Calculated properties

MoGeSi(110) surface (space group P4/mmm), film thickness 9.2 Å; LDA; work function φ 4.4 eV